## SmNiGa (Pnma)
r2SCAN meta-GGA results
remark: 4f moments left out
net magnetization: 0.00 Bohr magnetons per atom

## Sm₃Sc(HO₂)(SeO₄)₄(OH)₃·4H₂O (P1, No. 1)
r2SCAN+rVV10 results
remark: 4f moments left out
net magnetization: 0.00 Bohr magnetons per atom

## Rb₄Lu₃BiO₈ (P6₃/mmc, No. 194)
r2SCAN+rVV10 results
net magnetization: 0.00 Bohr magnetons per atom

## SrYMgTaO₆ (Pc, No. 7)
r2SCAN meta-GGA results
net magnetization: 0.00 Bohr magnetons per atom

## ZrMnAl (Cmcm, No. 63)
r2SCAN meta-GGA results
net magnetization: 0.00 Bohr magnetons per atom

## CsRbMo₃Tc₃Sb₃Se₃ (P2₁/m, No. 11)
r2SCAN+rVV10 results
net magnetization: 0.00 Bohr magnetons per atom

## Lu3TaO7 (P1)
r2SCAN meta-GGA results
net magnetization: 0.00 Bohr magnetons per atom

## CsLaCdTe₃ (Cmcm, No. 63)
r2SCAN meta-GGA results
net magnetization: 0.00 Bohr magnetons per atom

## K₂MgMo₃O₈ (R3m, No. 160)
r2SCAN meta-GGA results
net magnetization: 0.00 Bohr magnetons per atom

## YBi₃O₆ (R3c, No. 161)
r2SCAN meta-GGA results
net magnetization: 0.00 Bohr magnetons per atom

## Ti₅GeN₄ (R3̄m, No. 166)
r2SCAN meta-GGA results
net magnetization: 0.00 Bohr magnetons per atom

## Nb₃Bi₂N (I4/mmm, No. 139)
r2SCAN meta-GGA results
net magnetization: 0.00 Bohr magnetons per atom

## Ni₃V₂O₈ (P4₃32, No. 212)
r2SCAN+U results
remark: the magnetic order is undecided
net magnetization: 0.46 Bohr magnetons per atom

## CsTaAs2 (C2/c)
r2SCAN+rVV10 results
net magnetization: 0.00 Bohr magnetons per atom

## K₂H₂C(CO₃) (P1̄, No. 2)
r2SCAN+rVV10 results
net magnetization: 0.00 Bohr magnetons per atom

## CuTe₂O₄Br (Pca2₁, No. 29)
r2SCAN+rVV10 results
net magnetization: 0.00 Bohr magnetons per atom

## Ta4Ge2C3 (P-3m1)
r2SCAN meta-GGA results
net magnetization: 0.00 Bohr magnetons per atom

## Ta₅N₆ (P6₃22, No. 182)
r2SCAN meta-GGA results
net magnetization: 0.00 Bohr magnetons per atom

## CaLaAlGeO₆ (Pc, No. 7)
r2SCAN meta-GGA results
net magnetization: 0.00 Bohr magnetons per atom

## GdAg₂₄AlRh₆F₄₈ (P1, No. 1)
r2SCAN meta-GGA results
remark: the magnetic order is undecided
net magnetization: 0.09 Bohr magnetons per atom

## ScHf₆TaGe₁₆ (C2, No. 5)
r2SCAN meta-GGA results
net magnetization: 0.00 Bohr magnetons per atom

## HoNi4In (F-43m)
r2SCAN meta-GGA results
remark: 4f moments left out
net magnetization: 0.00 Bohr magnetons per atom

## Bi₂O₃ (P1̄, No. 2)
r2SCAN meta-GGA results
net magnetization: 0.00 Bohr magnetons per atom

## CsBa₄Sr₂TiRu₄O₁₈ (P3̄m1, No. 164)
r2SCAN+rVV10 results
remark: the magnetic order is undecided
net magnetization: 0.03 Bohr magnetons per atom

## Cs₂SnTeSe₂ (C2/m, No. 12)
r2SCAN+rVV10 results
net magnetization: 0.00 Bohr magnetons per atom

## ordered LiGa₀.₂₅Al₀.₇₅O₂ (C2, No. 5)
r2SCAN meta-GGA results
net magnetization: 0.00 Bohr magnetons per atom

## Ti₂IrO₆ (Pmma, No. 51)
r2SCAN meta-GGA results
remark: the magnetic order is undecided
net magnetization: 0.04 Bohr magnetons per atom

## Y2C2Te (I41/amd)
r2SCAN+rVV10 results
net magnetization: 0.00 Bohr magnetons per atom

## Cs₃VMo₂(SO₄)₆ (P3̄, No. 147)
r2SCAN+U results
remark: the magnetic order is undecided
net magnetization: 0.22 Bohr magnetons per atom

## MnRu₂Ga₃ (P4/nmm, No. 129)
r2SCAN meta-GGA results
net magnetization: 0.00 Bohr magnetons per atom

## KLa₁₆Au₂₄Al₇ (Cm, No. 8)
r2SCAN meta-GGA results
net magnetization: 0.00 Bohr magnetons per atom

## Tm₂GeO₅ (Pnma, No. 62)
r2SCAN meta-GGA results
remark: 4f moments left out
net magnetization: 0.00 Bohr magnetons per atom